Computed values

## monoclinic CuBiO3 (space group P21/c, #14), (001)-oriented surface, 12.6 Å film
PBEsol+U results
ionization energy: 5.57 eV

## orthorhombic Cu2O3 (space group Fdd2, #43), (010)-oriented surface, 14.9 Å film
HISS results
ionization energy: 8.53 eV